Simulation summary

Formula & Symmetry & Theory & Remark & Energy of mixing from Pb and Ag in the Im-3m structure [meV/atom] \\
\hline
AgPb3 & Fm-3m & EAM (force field) & doubtful: the cell and its end members may not have kept one structure & 51.59 \\